Computed values

With BLYP, we obtain for Ni2P (space group I4/mcm, tetragonal) (remark: doubtful: it includes the strain energy of another functional's geometry) a formation energy per atom of -0.07 eV per atom. In experiments on Ni2P (P-62m), the formation enthalpy is -44 kcal/mol (298 K).
With DFT-HSE06, we obtain for TeSe3O8 (space group C2) (remark: doubtful: it includes the strain energy of another functional's geometry) a formation energy per atom of -0.69 eV per atom.
With PET-OMAD-S (machine-learned potential), we obtain for AlW3 (space group Immm, orthorhombic) a formation energy per atom of 0.06 eV per atom.
Calculations on FeCo5Ga6 (space group Immm, orthorhombic) with DFT (LDA) (remark: doubtful: it includes the strain energy of another functional's geometry) yield a formation energy per atom of -0.33 eV per atom.
With MACE-MPA-0 (machine-learned potential), we obtain for MoN (space group Pnma, orthorhombic) a formation energy per atom of -0.38 eV per atom. Experiment gives MoN (phase not stated) a formation enthalpy of -70 kJ/mol.
With DFT-PBEsol, we obtain for Fe5CoSi2 (space group P-4m2, tetragonal) a formation energy per atom of -0.42 eV per atom.
With PET-OMat-S (machine-learned potential), we obtain for ordered Zn0.5Cd0.5Te (space group R3m, rhombohedral) a formation energy per atom of -0.45 eV per atom.
Calculations on AlB4Sb3P2 (space group Fmm2) with r2SCAN+rVV10 yield a formation energy per atom of 0.57 eV per atom.
With DFT-PBEsol, we obtain for Ge5SiC4 (space group Cm) a formation energy per atom of 0.58 eV per atom.
With DFT-PBEsol, we obtain for Li2ZnGeO4 (space group I-42m) a formation energy per atom of -1.93 eV per atom.
With DFT-HSE06, we obtain for ordered Mg5N2Se0.5S1.5 (space group P1, triclinic) a formation energy per atom of -0.99 eV per atom.
Calculations on CrHfPt6 (space group P4/mmm, tetragonal) with DFT-PBEsol yield a formation energy per atom of -0.64 eV per atom.
Calculations on CsRbPdC2 (space group P3m1) with PET-OMat-S (machine-learned potential) yield a formation energy per atom of -0.03 eV per atom.
With DFT-PBEsol, we obtain for Ba2HfSe4 (space group I4/mmm, tetragonal) a formation energy per atom of -1.76 eV per atom.
Calculations on Co4PtCu (space group P-6, hexagonal) with DFT (LDA) yield a formation energy per atom of 0.04 eV per atom.
With SOGGA, we obtain for Ti2CdI4 (space group C2/m, monoclinic) a formation energy per atom of -0.70 eV per atom.
Calculations on Fe7Mn3PdNi3 (space group P4mm, tetragonal) with PET-OMat-S (machine-learned potential) yield a formation energy per atom of 0.01 eV per atom.
Calculations on NaSbTe2 (space group P1, triclinic) (P1 order with 58% unlike pairs) with PET-OMat-S (machine-learned potential) yield a formation energy per atom of -0.44 eV per atom.
Calculations on MnFePt4Ga2 (space group P4/mmm, tetragonal) with DFT-PBEsol yield a formation energy per atom of -0.45 eV per atom.
Calculations on ordered Cs0.75Na0.25Se (space group Immm, orthorhombic) with AM05 (remark: doubtful: it includes the strain energy of another functional's geometry) yield a formation energy per atom of -0.88 eV per atom.
With PET-OMat-S (machine-learned potential), we obtain for Y2Ru3Au (space group R-3m, rhombohedral) a formation energy per atom of -0.36 eV per atom.
With DFT-PBEsol, we obtain for PbInAlF6 (space group P312, trigonal) a formation energy per atom of -2.64 eV per atom.
Calculations on CrCo5 (space group Amm2, orthorhombic) with DFT-PBEsol (remark: doubtful) yield a formation energy per atom of 0.03 eV per atom.
With DFT-r2SCAN, we obtain for LiC2S2 (space group C2/m, monoclinic) a formation energy per atom of -0.18 eV per atom.